Al1 La2 Ni4 P3 [P4̄m2], neutral Al_P center (4-fold site), 30-atom supercell | DFT (LDA) | DOS within ~0.4 eV of EF 0.585 states/eV per atom
Co11 Pd3 [P3m1], Zn_Co center (site 9 of 11), 3.03% Zn-doped | DFT-r2SCAN | DOS within ~0.4 eV of EF 0.724 states/eV per atom | DOS spin polarization near EF -62.87 % | net spin magnetization integrated over the cell 60.11 Bohr magnetons | maximum atom-resolved spin moment 1.933 Bohr magnetons